Calculated properties

Q: What does PBEsol give for cubic MgZrIrIn (space group F-43m, cubic) (+1.5% uniaxial strain along [110])?
A: The lowest optical phonon at the zone centre (negative if imaginary) is 124.9 cm⁻¹.

Task: estimate the SevenNet-0 (machine-learned potential) result for rhombohedral V3Nb3Pt2 (space group R32, rhombohedral).
Answer: lowest optical phonon at the zone centre (negative if imaginary) 78.56 cm⁻¹

Q: What does r2SCAN give for L12 AlCu3?
A: The lowest optical phonon at the zone centre (negative if imaginary) is 166.5 cm⁻¹.

Q: What does HSE06 give for cubic CoRh7 (space group Fm-3m, cubic) (remark: not the ground state)?
A: The lowest optical phonon at the zone centre (negative if imaginary) is 122.5 cm⁻¹.

Q: What does PET-OMat-S (machine-learned potential) give for WRuIr2 (space group Amm2)?
A: The lowest optical phonon at the zone centre (negative if imaginary) is 95.80 cm⁻¹.

Task: estimate the r2SCAN result for In2AlP2Sb (space group P3m1).
Answer: lowest optical phonon at the zone centre (negative if imaginary) 40.63 cm⁻¹

Task: estimate the PBEsol result for cubic Ba2AgAs (space group Fm-3m, cubic).
Answer: lowest optical phonon at the zone centre (negative if imaginary) 69.47 cm⁻¹ and birefringence (extraordinary less ordinary index) 0.000

Task: estimate the PBEsol result for tetragonal Zn4Ag4Ge (space group I4/mmm, tetragonal).
Answer: lowest optical phonon at the zone centre (negative if imaginary) 57.64 cm⁻¹